DFT results

crystal; system; theory; remark; percentage of sites with q = 0 as the lowest-energy charge state [%]; percentage of sites with q = +2 as the lowest-energy charge state [%]
two H sitting in one O vacancy of amorphous In-Ga-Zn oxide having In:Ga:Zn = 1:1:2; 8 sampled sites that can trap electrons, Fermi level at the conduction band minimum; HISS; "a learned potential made the glass; not checked against measurements"; 50; 50